According to r2SCAN, Zn2Hf8C3N3 (P-3m1, #164) has an interband ε2 (3 eV) of 10 and an interband ε2 (5 eV) of 6.3.
At the r2SCAN+rVV10 shifted to the HSE06 gap level, Cd5O4(OH)2 (P-3m1) shows a refractive index at long wavelengths of 2.11, an electronic permittivity of 4.46, a refractive index at 589 nm of 2.23, a birefringence at long wavelengths of 0.069, a birefringence at 589 nm of 0.112 and an onset of direct absorption at 1 per μm of 2.44 eV.
According to r2SCAN, BaTiO3 (P63/mmc) has an electron mass (in the ab plane) of 0.83 m_e and an electron mass (along c) of 0.77 m_e. Experiment gives BaTiO3 (P4mm) an electron mass of 6.5 m_e (n-type) and an electron mass of 6.5 m_e.
At the r2SCAN level, Al5PdZr (P4/mmm, #123) shows a permittivity at 633 nm (ε1) of 2.7 and a permittivity at 633 nm (ε2) of 20.
According to r2SCAN, Al5Pd4Nb (P4/mmm, #123) has a field gradient Vzz (Nb) of 5.63 ×10²¹ V/m², a field gradient's asymmetry (Nb) of 0.00, a quadrupole coupling size (Nb) of 43.6 MHz and a highest NQR line (Nb) of 7.27 MHz.
At the r2SCAN level, RhCr2C (R3m, #160) shows a colour CIELAB (L*) of 85, a colour CIELAB (a*) of 0.00, a colour CIELAB (b*) of 3 and a colour CIELAB (C*) of 3.
At the r2SCAN+rVV10 level, FrPaCl6 (R-3m) shows an energy of formation of -2.26 eV/atom.
At the r2SCAN level, Ce3BO3S3 (P-1, #2) shows an energy of formation of -2.86 eV/atom.
According to r2SCAN, VTaC (P3m1, #156) has a mean Bader charge (Ta) of 0.92 e, a mean Bader charge (V) of 0.97 e and a mean Bader charge (C) of -1.88 e.
At the r2SCAN level, YP5 (P21/m, #11) shows an electron density of states mass of 0.71 m_e, an effective density of conduction states at 300 K of 1.5e+19 per cm³, a distance to the next conduction band of 0.74 eV, a hole mass of 0.77 m_e, a hole density of states mass of 0.77 m_e and an effective density of valence states at 300 K of 1.7e+19 per cm³.
According to r2SCAN, Rh6CaSb4 (P-6m2, #187) has a mean Bader basin volume (Ca) of 13.5 Å³, a mean Bader basin volume (Rh) of 18.2 Å³ and a mean Bader basin volume (Sb) of 19.1 Å³.
At the r2SCAN level, In2RhZr6 (P-62m, #189) shows a volume of 22.0 Å³/atom.
At the r2SCAN level, SnZr3O8 (I-42m, #121) shows a mean electron mass of 1.30 m_e.
At the r2SCAN level, TlCaP3O9 (P-6c2) shows a hole mass (in the ab plane) of 2.0 m_e and a hole mass (along c) of 1.2 m_e.
According to r2SCAN, InPd5P (P4/mmm, #123) has a states at the Fermi level of 0.15 per eV per atom.
At the r2SCAN level, IrAg2Ca2O6 (C2/m, #12) shows a volume of 16.2 Å³/atom.
At the r2SCAN level, AuNbZr6 (I4/mmm, #139) shows a reflectance (450 nm) of 56 %, a reflectance (550 nm) of 63 %, a reflectance (633 nm) of 64 % and a reflectance (650 nm) of 64 %.
According to r2SCAN, Bi6Ba6O17 (Immm, #71) has a volume of 17.3 Å³/atom.
At the HSE06 level, Al2BaS4 (P4/nbm, #125) shows a calculated least direct gap of 4.98 eV and a calculated band gap with spin-orbit coupling of 4.88 eV. As measured, Al2BaS4 (cubic, Pa-3) has a band gap of 4.1 eV.
At the r2SCAN+rVV10 level, C30H35N3O4 (P1, #1) shows an energy of formation of -0.15 eV/atom.
According to r2SCAN, Zn5RhLa2 (Cmcm, #63) has a volume of 20.0 Å³/atom.
According to r2SCAN, ScPd2Cu (Fm-3m) has a volume of 15.2 Å³/atom.
At the r2SCAN level, InYBa2O5 (Cmc21, #36) shows a bulk modulus of 88 GPa.
According to HSE06, Cr2SrBa2O8 (P1, #1) has a calculated band gap of 2.32 eV.
At the r2SCAN+rVV10 level, Ba6Sb2AsTe (P21/c, #14) shows a mean Bader basin volume (Ba) of 35.3 Å³, a mean Bader basin volume (Sb) of 67.4 Å³, a mean Bader basin volume (As) of 47.6 Å³ and a mean Bader basin volume (Te) of 56.3 Å³.
According to r2SCAN shifted to the HSE06 gap, Cs2PbSe2O6 (R-3m, #166) has an onset of direct absorption at 1 per μm of 4.80 eV, a calculated onset above band gap of 0.51 eV, an onset of direct absorption at 10 per μm of 5.21 eV, a direct absorption at 589 nm of 0.00 per μm and an efficiency of an ideal solar cell 0.5 μm thick by direct absorption of 0.0 %.
According to r2SCAN+U+rVV10, MnPbAg2Br8 (P2/m, #10) has a band centre from the Fermi level (filled shells, Mn 3d) of -3.50 eV, an electrons per atom (filled shells, Br 4p) of 5.4 and a band centre from the Fermi level (filled shells, Br 4p) of -2.28 eV.
According to r2SCAN, Ca2MgIr3Ga4 (P-4m2) has a colour CIELAB (L*) of 82, a colour CIELAB (a*) of 0.00, a colour CIELAB (b*) of 3 and a colour CIELAB (C*) of 3.
At the r2SCAN level, AlZn2La5 (I4/mcm, #140) shows a plasma frequency of 2.28 eV, a rms Fermi velocity of 2.36 ×10⁵ m/s, a resistivity times mean free path of 24.4 ×10⁻¹⁶ Ω m², a lowest plasma frequency of 2.22 eV, a highest plasma frequency of 2.41 eV and a resistivity times mean free path along best axis of 22.3 ×10⁻¹⁶ Ω m².
According to r2SCAN+rVV10, Ho2NBrCl2 (C2/m, #12) has an electron density of states mass of 1.1 m_e, an effective density of conduction states at 300 K of 3.1e+19 per cm³, a distance to the next conduction band of 1.50 eV, a hole mass of 2.6 m_e, a hole density of states mass of 8.1 m_e and an effective density of valence states at 300 K of 5.8e+20 per cm³.
At the r2SCAN level, Pt5PdMg2 (Pbam, #55) shows a quadrupole coupling size (Pd) of 60.8 MHz and a highest NQR line (Pd) of 18.1 MHz.
According to r2SCAN+U+rVV10, TiGa2InBr6 (P-1, #2) has a net moment of 0.00 μB/atom.